First-principles data

TASK predicts that Al incorporated in place of trivalent C (bonded to three Si) near the interface between SiO2 and basal-plane 4H-SiC (0.9 Å into the 4H-SiC from interface 2, the C face, (000-1), of 4H-SiC against SiO2) (remark: one site in one model; shallow levels aren't counted; includes a wider rearrangement of the stack; its depth differs with its charge) has a stable charge state at the VBM of 4H-SiC of 3 e and a lowest-formation-energy charge state at the 4H-SiC conduction band minimum of -1 e.